YOF [P4/nmm] by r2SCAN (remark: without LO-TO splitting) => highest zone-center phonon frequency 545 cm⁻¹